DFT results

According to DFT-HSE06, a Ga monovacancy adjacent to a Te-for-As substitution in As1 Ga1 (charge -1, spin 1/2, about Cs symmetry, nucleus: As with 3 Ga at 2.45 Å, with the most spin) (remark: sensitive to the k-mesh; rough, as it's sensitive to the k-mesh) has a ⁷⁵As nuclear quadrupole coupling constant of 91.2 MHz and an electric field gradient asymmetry parameter of 0.02.